{"compound": "amorphous In-Zn mixed oxide with a molar In-to-Zn ratio of 1:2", "system": "In atom (bonded to 6 O; 2.99 Å from the defect) at interstitial H (charge +1; as a hydroxyl; nearest metals Zn at 2.3 Å, In at 2.7 Å, Zn at 2.8 Å, In at 2.9 Å and Zn at 3.0 Å)", "method": "r²SCAN", "remark": "not checked against measurements; a learned potential made the glass; includes a lasting rearrangement of the glass; without the cell's charged background, about 0.2 eV higher per unit of positive charge; with the core hole its sign may differ", "initial-state ΔBE(In 1s) vs. the In mean in the defect-free film [eV]": 0.15, "initial-state ΔBE(In 1s) vs. the same atom without the defect [eV]": -0.01}
{"compound": "1T-HfS2", "space_group": "P-3m1", "system": "Cd on Hf's site", "method": "DD-RSH-CAM", "remark": "not converged with the cell's size; a charge may not be stable", "free-to-bound emission linewidth at 300 K (electron capture in charge state -1) [eV]": 0.29}
{"compound": "clean Rh(111)", "system": "surface Rh atom (bonded to 9 Rh, and to C of the adsorbate; 0.1 Å above the adsorbate-free surface's top heavy atom; one of 2 alike) beside the adsorbed product of the step Ni(CO)4 → Ni(CO)3* + CO*, coverage 1.01 per nm²", "method": "r2SCAN on r2SCAN+rVV10 geometries", "remark": "the product may have lower forms", "ground-state QTAIM charge of Rh [e]": 0.05, "Bader charge of Rh with the core hole (hole charge included) [e]": -0.08}
{"compound": "bare monoclinic HfO2(-111)", "system": "etch step *HfCl + HCl(g) → *HfCl-Cl + H (on 1 O), where Cl is shared with Hf (HCl splitting its H-Cl bond; once the site has reacted with 1 HCl), 1.31 nm² cell", "method": "HSE06-D3(BJ)//r2SCAN+rVV10", "remark": "not checked against measurements; other bonds change too; the product isn't quite the equation's", "reaction energy from the separated reactants to the product [eV]": -1.05}